Simulation summary

KPaO3 (space group No. 221) by DFT (r2SCAN) => calculated band gap 3.5 eV
Ga4As2O9 (space group No. 55) by hybrid DFT (HSE06) => calculated band gap 4.9 eV
Zn2HfO4 (space group No. 12) by DD-r2SCANH with spin-orbit coupling => calculated band gap 5.7 eV
Na2MoO4 (space group Fd-3m) by G0W0 with spin-orbit coupling => calculated band gap 7.5 eV; vs observed: optical gap 4.57 eV (absorption edge from [F(R)hv]^2 plot, UV-Vis diffuse reflectance)
Y2InS (space group No. 194) by DFT (r2SCAN) => calculated band gap 0.0 eV
Cr3MnGa2 (space group P4mm) by DFT (r2SCAN) => calculated band gap 0.0 eV
Al7RuW12O48 (space group No. 1) by DFT (r2SCAN) => calculated band gap 0.7 eV
La3Sb5O12 (space group I-43m) by hybrid DFT (HSE06) => calculated band gap 4.3 eV